Simulation summary

Compound & Symmetry & System & Functional & Work function [eV] \\
\hline
Fe$_{7}$Ni$_{5}$ & Cmmm, no. 65 & (061) surface & DFT-r2SCAN & 4.90 \\
Zr$_{5}$Sn$_{3}$ & P6$_{3}$/mcm, no. 193 & (11-22) surface & DFT-r2SCAN & 3.82 \\
WMo3 & Fm-3m & (331) surface & DFT-r2SCAN & 4.24 \\
Zr$_{2}$CdAl & P4/mmm, no. 123 & (102) surface & DFT-r2SCAN & 4.13 \\
DyAl3 & Pm-3m & (210) surface & DFT-r2SCAN & 3.44 \\
NiCrTe$_{2}$ & P2$_{1}$/c, no. 14 & (100) surface & r²SCAN+rVV10 & 4.61 \\
TaNb$_{6}$Au & Pm-3, no. 200 & (211) surface & DFT-r2SCAN & 3.90 \\
ZrZnGe$_{2}$ & P4/nmm, no. 129 & (111) surface & DFT-r2SCAN & 4.34 \\
Sc2AsSe & P63/mmc & (10-10) surface & DFT-PBEsol & 3.78 \\
Hf$_{4}$NiGe$_{4}$ & Pnma, no. 62 & (101) surface, spin-unpolarized & DFT-PBEsol & 3.98 \\
Ni3PtSi4 & P21/m & (012) surface, no spin & DFT-r2SCAN & 4.85 \\
Nb$_{3}$Se$_{2}$ & I4/mmm, no. 139 & (001) surface & rev-vdW-DF2 & 4.18 \\
Hf$_{2}$N (dihafnium nitride) & P4$_{2}$/mnm, no. 136 & (110) surface & DFT-PBEsol & 3.59 \\
Cr2VO8 & C2/m & (001) surface & r²SCAN+rVV10 & 7.20 \\
YPd & Cmcm, no. 63 & (101) surface & DFT-r2SCAN & 3.30 \\
V$_{2}$Ga$_{5}$ & P4/mbm, no. 127 & (201) surface & DFT-r2SCAN & 4.34 \\
LiBa$_{2}$Cu & P6$_{3}$/mmc, no. 194 & (0001) surface & r²SCAN+rVV10 & 2.60 \\
Ti2MoIr & Fm-3m & (221) surface & r²SCAN+rVV10 & 3.98 \\
NbGaSi & Fdd2, no. 43 & (110) surface & DFT-r2SCAN & 4.40 \\
Hf$_{2}$NbIn & Cmcm, no. 63 & (001) surface & r²SCAN+rVV10 & 4.37 \\
ScNiGe & Pnma & (100) surface, no spin & DFT-r2SCAN & 2.74 \\
Nb$_{3}$Mo$_{3}$Al$_{2}$ & R32, no. 155 & (10-14) surface & DFT-r2SCAN & 4.09 \\
α-thorium disilicide & - & (107) surface & DFT-r2SCAN & 3.72 \\
Ni$_{5}$Si$_{2}$ & P4/mmm, no. 123 & (112) surface, spin-unpolarized & DFT-r2SCAN & 5.03 \\